First-principles data

crystal	space group	functional	remark	electron effective mass [m_0]
monoclinic Rb2ThAu2Se4	C2/m, monoclinic	PBEsol	doubtful: this method may have relaxed the cell to another structure than the given one	0.22
Cs2RbKF4	P2/m	HSE12s	-	0.45
triclinic NaHgBiBr3Cl3	P1, triclinic	PBEsol	doubtful: two programs disagree under PBEsol	1.35
trigonal AlAsGeSe	P3m1, trigonal	optB88-vdW	-	0.10
orthorhombic MgZn3Se4	Amm2, orthorhombic	LDA	-	0.12
Na2HPS4	P1	r²SCAN	-	0.94
monoclinic Rb2TiBr4I2	C2/m, monoclinic	PBEsol	doubtful	1.60
tetragonal AgCuAsO4	I-4, tetragonal	r2SCAN+D3(BJ)	-	2.26
rhombohedral Ag2TeF6	R-3, rhombohedral	r2SCAN+D3(BJ)	-	1.70
tetragonal Al4PAsSb2	I-4, tetragonal	PBEsol	-	0.31
Li2MgSnS4	P2/m	r²SCAN	-	0.44
In3BP4	Pmm2	PBEsol	-	0.29
monoclinic Sr6SeTe5	C2/m, monoclinic	r²SCAN	doubtful	0.36
B4PAsSb2	R3m	LDA	-	0.33
trigonal BaZrAs2O8	P-3, trigonal	rMS-RPBEl	-	0.70
Cd3Ga3Sb3Se2S	Cm	mBEEF	-	0.05
monoclinic Mg2Nb2S7	C2/m, monoclinic	HISS+SOC	-	0.58
SiGe3Te4I4	P1	r2SCAN+D3(BJ)	-	0.14
tetragonal YCuS2	P-42_1m, tetragonal	PBEsol	-	0.37
CsKRbIrH6	F-43m	r²SCAN	-	0.64
Ba2Bi2S5	C2/m	AM05	-	0.32
rhombohedral SbCrF6	R-3, rhombohedral	r2SCAN+rVV10	-	1.07
cubic GaVO4	Fd-3m, cubic	HSE06	doubtful	1.60
rhombohedral NaLi4NBr2	R-3m, rhombohedral	r2SCAN+D4	-	0.34